First-principles data

| formula | symmetry | system | method | average nearest-neighbor distance [angstrom] | film thickness t from the outermost nuclear positions [angstrom] | minimum interatomic distance [angstrom] |
|---|---|---|---|---|---|---|
| Zr2PbSi (1 0 0) surface | Pmn21 | 8.0 Å thick layer | DFT (PBE) | 2.755 | 6.612 | 2.687 |